DFT results

cubic TcTa (space group No. 221) by r2SCAN -> minimum over directions of the r2SCAN phonon-limited resistivity ρ at 300 K 3.76 micro-ohm cm, ρ_max/ρ_min over crystal directions in r2SCAN 1, phonon-limited electrical resistivity at 77 K from the Ziman formula 0.46 micro-ohm cm, r2SCAN phonon-limited TCR at 300 K 0.38 % per K, Drude mean free time of electrons at 300 K from the r2SCAN functional 44.8 fs, r2SCAN plasma frequency 5.39 eV
K3Nb3O6(BO3)2 (space group P31m) by r2SCAN -> ρ_calc 3.82 g/cc, energy relative to the most stable decomposition products -12 meV/atom, cohesive energy 6.16 eV/atom